DFT results

indium monosulfide (InS), nanosheet, +0.8% uniaxial strain in its plane, at right angles to a shortest lattice vector by DFT (PBEsol) -> conduction-band effective mass 0.24 m_0
barium zirconium titanium oxide Ba2ZrTiO6 (P4mm) by DFT (PBE) (remark: doubtful) -> conduction-band effective mass 0.73 m_0